First-principles data

compound & symmetry & case & method & remark & result \\
\hline
Cu & Fm-3m, No. 225 & P adatom on the (111) surface, bulk-terminated (557) vicinal, 12.4 Å terraces, A step (square-microfacet close-packed step), step-bound P, P spacing 7.6 Å along the step, 2 foot + 2 edge + 1 terrace Cu neighbours & DFT-PBEsol & not checked against measurements & ΔE vs. lowest-energy terrace site -0.96 eV \\
monoclinic HfO$_{2}$ & - & hydrogen-tungsten pair (H$_{i}$–W$_{Hf}$), net magnetization 1 μB (q = +2), 2 μB (q = +1), metastable geometry for q = +1 & DD-r2SCAN & the pair isn't bound at some charges; such values missed their lab check & Franck–Condon relaxation energy in charge state +2 after a vertical transition from charge state +1 1.01 eV; HR factor, q = +2, starting at the q = +1 geometry 19; 1D effective phonon energy ħΩ, charge +2, +2/+1 CCD 47 meV; Franck–Condon relaxation energy in charge state +1 after a vertical transition from charge state +2 1.04 eV; HR factor, q = +1, starting at the q = +2 geometry 20; 1D effective phonon energy ħΩ, charge +1, +2/+1 CCD 46 meV \\